DFT results

[PBE+D3(BJ)] MoWS4 (P-6m2, no. 187), biaxially strained by +2.4% in the (0001) plane, cell otherwise fixed (remark: doubtful): ε∞ (isotropic average) = 12.38, static refractive index n(0) averaged over directions = 3.519